Simulation summary

With evGW0, we obtain for Li7AsSe2 (space group I4/mmm, No. 139) a theoretical band gap of 2.69 eV.
Calculations on Sr3Lu8O15 (space group Cm) with DD-r2SCANH with spin-orbit coupling yield a theoretical band gap of 5.69 eV.
With r2SCAN+rVV10, we obtain for CsFeI3 (space group P63/mmc) a theoretical band gap of 0.82 eV.
Calculations on K2HgS2 (space group I4/mmm) with HSE06 hybrid DFT yield a theoretical band gap of 3.02 eV.